Simulation summary

F at the Σ7 (321) symmetric tilt boundary with a [-111] tilt axis in fcc copper, 1.05 solute atoms/nm² / RPBE (remark: the same calculation in r2SCAN missed its lab check) / segregation energy at the most stable site, relative to the most stable site in bulk Cu (negative = bound) -0.88 eV
in-plane F diffusion at the Cu(111)/TiN(111) coincidence interface (N-terminated TiN), 4:3 surface unit cells, twist angle 30°, in-plane strain in TiN of -2.4% and -2.4% / r2SCAN (remark: this method missed its lab check; an idealized interface; some host atoms leave their sites in the lowest form) / segregation energy, E_seg, with respect to the most stable bulk site in Cu (negative for attraction) -0.87 eV